Calculated properties

Compound & Space group & Functional & Formation energy [eV/atom] \\
\hline
Ac$_2$O$_2$Te & I4/mmm, No. 139 & r2SCAN meta-GGA & -3.28 \\
K3B9C19N4 & P-6m2 & r2SCAN meta-GGA & -0.35 \\
BaSrCeO$_4$ & Pnma, No. 62 & r²SCANh & -3.25 \\
HfTi$_4$O$_{10}$ & P-42$_1$m, No. 113 & r²SCAN+U & -3.39 \\